Task: estimate the r2SCAN + SOC result for free holes in BiAlTeO6 (No. 149).
Answer: highest power factor over relaxation time (with a coefficient of at least 100 microvolt per K, 300 K) 6.8 ×10¹⁰ W/(m K² s)

Task: estimate the r2SCAN meta-GGA result for Cu2ZnSnS4 (Pmn21).
Answer: rms displacement along one axis (S, 0 K) 5.0 pm, rms displacement along one axis (S, 300 K) 9.4 pm, rms displacement along one axis (Cu, 0 K) 5.3 pm, rms displacement along one axis (Cu, 300 K) 12.4 pm, rms displacement along one axis (Zn, 0 K) 4.8 pm and rms displacement along one axis (Zn, 300 K) 10.6 pm